{"compound": "Ir7MoN16(010) surface", "space_group": "P1, No. 1", "method": "DFT-r2SCAN", "surface energy [J/m²]": 1.6}
{"compound": "VCoGe(111) surface", "space_group": "Pnma, No. 62", "method": "DFT-r2SCAN", "surface energy [J/m²]": 2.2}
{"compound": "Sr2(O2)F2", "space_group": "C2/m", "system": "(11-1) surface", "method": "r²SCAN+rVV10", "surface energy [J/m²]": 0.6}
{"compound": "Cr2MnFeAl2", "space_group": "P4mm", "system": "(110) surface", "method": "DFT-r2SCAN", "surface energy [J/m²]": 1.6}
{"compound": "Ti5Ir(021) surface", "space_group": "Cmmm, No. 65", "method": "DFT-r2SCAN", "surface energy [J/m²]": 2.0}
{"compound": "SrPd3Bi2(100) surface", "space_group": "C2/m, No. 12", "method": "DFT-r2SCAN", "surface energy [J/m²]": 0.6}
{"compound": "ZrSiPo(001) surface", "space_group": "P4/nmm, No. 129", "method": "DFT-r2SCAN", "surface energy [J/m²]": 0.1}
{"compound": "Cu3Au2(105) surface", "space_group": "I4/mmm, No. 139", "method": "DFT-r2SCAN", "surface energy [J/m²]": 1.3, "experiment": "Cu0.6Au0.4 (alloy): mean surface energy = 0.93 J/m² (1123 K)"}
{"compound": "K3Cu3As2(0001) surface", "space_group": "R-3m, No. 166", "method": "DFT-r2SCAN", "surface energy [J/m²]": 0.3}
{"compound": "Nb7Ru6B8(11-20) surface", "space_group": "P6/m, No. 175", "method": "DFT-r2SCAN", "surface energy [J/m²]": 3.2}
{"compound": "Hf2NbMn8Al(20-21) surface", "space_group": "P3m1, No. 156", "method": "DFT-r2SCAN", "surface energy [J/m²]": 2.1}
{"compound": "orthorhombic perovskite yttrium scandate(021) surface", "method": "r²SCAN+rVV10", "surface energy [J/m²]": 1.9}
{"compound": "Cs2ZnSnTe4(110) surface", "space_group": "I-42m, No. 121", "method": "DFT-r2SCAN", "remark": "may be polar", "surface energy [J/m²]": 0.5}
{"compound": "CdInAsTe(01-12) surface", "space_group": "R3m, No. 160", "method": "r²SCAN+rVV10", "surface energy [J/m²]": 0.6}
{"compound": "Ag2HgSnSeS3(001) surface", "space_group": "P1, No. 1", "method": "r²SCAN+rVV10", "remark": "may be polar", "surface energy [J/m²]": 0.5}
{"compound": "SnH4", "space_group": "C2/c", "system": "(201) surface", "method": "r²SCAN+rVV10", "surface energy [J/m²]": 0.1}
{"compound": "YRu3Si2(21-31) surface", "space_group": "P6/mmm, No. 191", "method": "DFT-PBEsol", "surface energy [J/m²]": 2.1}
{"compound": "ZnIn2SnSb4", "space_group": "I-42m", "system": "(101) surface", "method": "r²SCAN+rVV10", "surface energy [J/m²]": 0.7}
{"compound": "cubic dicalcium germanide(331) surface", "method": "r²SCAN+rVV10", "surface energy [J/m²]": 0.8}
{"compound": "Ge15TaTe8Se8(001) surface", "space_group": "P1, No. 1", "method": "DFT-r2SCAN", "remark": "may be polar", "surface energy [J/m²]": 0.2}
{"compound": "RbYP2O7(111) surface", "space_group": "P21/c, No. 14", "method": "DFT-r2SCAN", "surface energy [J/m²]": 0.7}
{"compound": "BaSr2PbF8(111) surface", "space_group": "I4/mmm, No. 139", "method": "DFT-r2SCAN", "surface energy [J/m²]": 0.5}
{"compound": "SmAuCd", "space_group": "P-62m", "system": "(20-21) surface", "method": "DFT-r2SCAN", "surface energy [J/m²]": 1.1}
{"compound": "Ba3Ca2Si2N6", "space_group": "C2/c", "system": "(111) surface", "method": "DFT-r2SCAN", "surface energy [J/m²]": 1.0}